H-terminated 3C-SiC(001)-(2×1), neutral P atom on C's site, surface cell area 1.52 nm² by r²SCAN+rVV10 (remark: this method missed its lab check; a carrier lies partly on the slab's underside) => segregation energy from layer 8 to layer 2, negative if favorable -0.55 eV, segregation energy from the eighth atomic layer to the fourth atomic layer (between the dimer rows) (negative if favourable) -0.07 eV, segregation energy from the eighth atomic layer to the fourth atomic layer (under a dimer row) (negative if favourable) 0.46 eV, energy change on moving the substituent from the eighth atomic layer to the sixth (negative if favourable) 0.19 eV
H-terminated Ge(111), neutral Se atom on Ge's site, surface cell area 1.25 nm² by rev-vdW-DF2//r²SCAN+rVV10 (remark: r2SCAN+rVV10 missed its lab check; includes a rearrangement of the surface) => segregation energy from layer 8 to layer 2, negative if favorable -0.54 eV, segregation energy E(L3) − E(L8) 0.01 eV